First-principles data

At the ωB97X-D3(BJ) level, the reactant complex of the gas-phase protolysis Ir(acac)(cod) + CH3CH(CH3)OH → Ir(CH3CH(CH3)O)(cod) + Hacac (singlet; Hacac: acetylacetone (enol), acac: acetylacetonate, cod: 1,5-cyclooctadiene) shows a ΔS(298 K, 1 bar) relative to separated reactants of -168.3 J/(mol K) and a Hirshfeld fragment charge (first reactant) of 0.07 e.

At the DD-r2SCAN level, the Y–H complex (Y_Hf–H_i) in monoclinic HfO2 (N↑ − N↓ equivalent to 1 μB at q = -1 and 0 μB at q = -2, higher-lying local minimum at q = -2) (remark: one charge is never the lowest (negative U); a lower electronic state was found; the pair isn't bound at some charges; such values missed their lab check) shows a vertical photoionization energy for electron emission from charge state -2 of 1.11 eV.

At the HSE06 level, an O atom (bonded to 2 Al at 1.80 to 1.83 Å and 1 Ga at 1.95 Å; 2.6 Å from the defect's centre; 1.2 Å into the amorphous Al2O3 from the interface) at an O vacancy (charge 0; 0.8 Å into the β-Ga2O3 from the interface) in a stack of amorphous Al2O3 on β-Ga2O3(-201) (remark: one small model of the interface; the glass has partly ordered) shows a q_IAO(O) in the ground state of -0.83 e.

According to LDA, monolayer SnS in the SnS-type structure (at +4% biaxial strain, in a form that is relaxed from a start with the two planes slid opposite ways, and the metals close together between the chalcogens, on the polar form's lattice) (remark: not checked against measurements) has a total energy with respect to the polar structure of 384.00 meV per 4-atom cell.

At the r2SCAN molecular dynamics level, one impact of a neutral 50 eV Ar atom on dimerized Si(100) (2×1) with a single F chemisorbed on every dimer atom (incident at 0° to the surface normal, trajectory 1.28 Å from F (height 1.5 Å above the top) and 1.26 Å from a top-level Si, 0 K slab, depth zero at the host's highest atom and increasing inward) (remark: one trajectory, not a mean) shows a ΔE_pot(t = 27.9 fs) of 10.01 eV, a ΔE_pot(t = 33.6 fs) of 18.33 eV, a ΔE_pot(t = 34.9 fs) of 19.65 eV, a ΔE_pot(t = 70.4 fs) of 21.14 eV, a ΔE_pot(t = 159 fs) of 32.41 eV and a ΔE_pot(t = 258 fs) of 25.77 eV.

At the r²SCAN level, a Ge-centred dangling bond with Si₂Ge back-bonds near the SiO2/Si0.5Ge0.5(001) interface with Si0.5Ge0.5 at its own relaxed lattice constant (0.5 Å into the Si0.5Ge0.5 from interface 2, total charge 0, reaction: Ge• + HF → Ge-F + H) (remark: one path at one site in one model; not checked against measurements) shows an E(separated products) − E(separated reactants) of 1.04 eV.

At the r2SCAN+rVV10 on rev-vdW-DF2 geometries level, an ordered monolayer of the alcohol C12H26O (R-OH → RO* + H*, R = dodecyl, H* on a surface anion) on pristine AlN(10-10) (coverage 4.32 molecules nm⁻², 2 per surface cell) (remark: this kind of calculation missed its lab check; such changes were mostly too negative) shows a ΔΦ (vacuum level shift, no band bending) of -0.11 eV.

According to RPBE on r2SCAN+rVV10 geometries, one Ru atom on free-standing monolayer 1T-SnS2 with one S vacancy in the upper face (remark: the same calculation in r2SCAN+rVV10 missed its lab check; a lower state that displaces an atom of the sheet isn't counted) has a binding strength at the deepest site, measured from the isolated atom (positive if bound) of 5.64 eV and an energy relative to an adatom on the pristine sheet at its deepest site of -1.20 eV.

According to r2SCAN on HSE06 geometries, N on P's site next to S on P's site in zinc-blende GaP (space group F-43m) (charge 0, spin 1/2, about Cs symmetry, nucleus: S with 4 Ga at 2.40 to 2.59 Å, part of the defect, 2.59 Å from the atom with the most spin) (remark: this charge is never the stable one; the isotropic part lacks core polarization) has an isotropic ³³S hyperfine constant of 79.5 MHz and an anisotropic ³³S hyperfine parameter b (A∥ = a + 2b) of 2.25 MHz.

At the rev-vdW-DF2 level, the activated complex for hydrogen diffusion into the (110) face of CoSi2 terminated by cobalt and silicon (8 H adatoms per cell (9.9 per nm²), the least tightly bound one between its lowest-energy adsorbed and absorbed (up to 2.15 Å deep) states, the rest staying on the surface) (remark: the saddle leads to a state with another adatom moved) shows a z(H) − z(top atoms of clean surface) of -1.50 angstrom, a nearest H–Co separation of 1.50 angstrom, a nearest H–Si separation of 1.86 angstrom, a nearest-neighbor H–H distance between this atom and the rest of the layer of 3.49 angstrom and a QTAIM charge of H of -0.36 e.

At the binary-encounter-Bethe (BEB) theory on G0W0 levels//ωB97X-D3(BJ) level, gaseous ReCl2 (name: rhenium dichloride) (remark: not checked against measurements) shows a Maxwellian electron-impact ionization rate coefficient at T_e = 2 eV of 3.7e-16 m³/s, a Maxwellian electron-impact ionization rate coefficient at T_e = 3 eV of 3.1e-15 m³/s, a Maxwellian electron-impact ionization rate coefficient at T_e = 5 eV of 2e-14 m³/s and a Maxwellian electron-impact ionization rate coefficient at T_e = 10 eV of 9.9e-14 m³/s.

At the rev-vdW-DF2//r2SCAN+rVV10 level, the reaction Al(CH3)3(g) → Al(CH3)2* + CH3* (dissociative adsorption; Al(CH3)2 goes to the Sb atom and CH3 to the In atom) at two bonded surface atoms (bare In and bare Sb) on clean InSb(110) surface (1.80 nm² surface cell) (remark: not checked against measurements) shows an adsorption energy prior to reaction, negative for binding of -0.59 eV and an overall reaction energy, from the separated reactants to the product of -0.55 eV.

According to r2SCAN+rVV10, the etch step (*O)2SiF2 + CF3(g) → (*O)SiF2(CF3) + *O• (CF3• breaking the Si-O back bond, from the Si side; once the site has reacted with 1 HF) on a-SiO2 with 4.1 F/nm² (1.45 nm² cell, Si site starting with 1.56 and 1.57 Å bonds to F and 1.60 and 1.60 Å bonds to O) (remark: one patch of a glass that a learned potential made; one site of one small amorphous model; the surface is metastable, as it has a lower form) has a Bader charge on the reacting O atom in the transition state of -1.03 e, a Bader charge on the reacting Si atom in the transition state of 3.31 e and a Bader charge on the reacting C atom in the transition state of 1.27 e.

According to r2SCAN+rVV10 on r2SCAN geometries, an extra Ta atom in organosilicate glass (SiCOH) with two methyl groups to three Si (mean over cells' lowest sites) (remark: not checked against measurements; the glass is a bond-switching model) has a (2+/+) CTL above the VBM of 1.52 eV and a (+/0) CTL above the VBM of 3.40 eV.

At the LAK on r2SCAN geometries level, a Zn atom (bonded to 4 O; to 5 O without the defect; 1.90 Å from the defect) at an O vacancy (charge 0; the missing O was bonded to 1 Ga and 2 Zn; nearest metals Zn at 1.4 Å, Ga at 1.7 Å, Zn at 1.9 Å, Ga at 3.1 Å and Ga at 3.4 Å) in amorphous gallium zinc oxide with an atomic Ga:Zn ratio of 1:1 (remark: such values missed their lab check; a learned potential made the glass) shows a QCC C_Q for Zn-67 of -10.9 MHz.

According to rev-vdW-DF2, the reaction RhH(PF3)4* → Rh(PF3)4* + H* on Rh(111) precovered with 7.6 H per nm² (1.57 nm² cell) (remark: this method missed its lab check on clean surfaces' barriers) has an activation barrier relative to the adsorbed reactant of 0.15 eV and a transition-state energy relative to the gas-phase reactant of -1.34 eV.